Computed values

When a hexagonal zirconium(10-10)/orthorhombic copper germanide (100) junction, fit 2 is calculated with r²SCAN+rVV10, the work of separation per unit area is 3.38 J/m^2, the d_min (film–substrate) is 2.53 Å and the Φ(film) − Φ(substrate) is -0.741 eV.